Calculated properties

* La2Zr2O7 (space group C2/m), fluorine incorporated on the oxygen sublattice, Wyckoff position 2c at (0, 0, 0.5), growth conditions giving the defect its lowest formation energy: r2SCAN with HSE06 band edges (remark: further charges may be stable) formation energy with the Fermi level at midgap -0.92 eV
* (21-30) ScF3 surface (space group P6/mmm), half a plane of ScF termination above F: r²SCAN outward displacement of the outermost Sc atoms relative to the slab centre -0.72 Å, outward displacement of the outermost F atoms relative to the slab centre 0.81 Å
* SrAu2Te2 (space group P-3m1): r2SCAN+rVV10 energy cost of exfoliation per unit area (ΔE_exf) 21.2 meV Å⁻², per-atom exfoliation energy 80 meV/atom, exfoliation energy for a more favorable stacking order 24.9 meV Å⁻², single-layer work function Φ 4.71 eV, monolayer thickness t (top to bottom atomic plane) 4.56 Å
* Ba2SiSe4 (space group P21/m), vanadium incorporated on the silicon sublattice: r2SCAN+rVV10 with HSE06 band edges zero-phonon energy for hole capture at a centre of charge -1 1.71 eV, E_rel (h⁺ capture at q = -1) 0.48 eV, average phonon energy for hole capture in charge state -1 23 meV, Huang–Rhys factor (lower bound) for hole capture in the -1 charge state 20.9, classical barrier ΔEb for non-radiative hole capture in the -1 charge state 0.79 eV, PL band maximum ħω_max for radiative capture of a VBM hole in charge state -1 1.23 eV
* CdGeP0.208As1.792 (space group I-42d), chemically disordered alloy: r2SCAN+rVV10 average volume per atom 24.6 Å^3/atom
* Ba2AsSe3Br (space group Pnma), interstitial H, in the growth that favours it most: r2SCAN+rVV10 with HSE06 band edges charge-state +1 formation energy (EF at the VB maximum) 0.51 eV, charge-state 0 formation energy (EF at the VB maximum) 1.75 eV, charge-state -1 formation energy (EF at the VB maximum) 3.09 eV
* LaSi2P6 (space group Cmc21), hydrogen interstitial defect: HSE (−1/+1) level relative to the valence band maximum 1.02 eV, (−1/+1) level's depth below the conduction band minimum 0.43 eV
* tetragonal SrTiO3 (space group I4/mcm), titanium vacancy defect: r2SCAN with HSE06 band edges (remark: further charges may be stable; By its imaginary polar vibration the perfect crystal would distort at 0 K, and these numbers are for the undistorted form) full width at half maximum of the emission band at 300 K for electron capture at charge +1 0.78 eV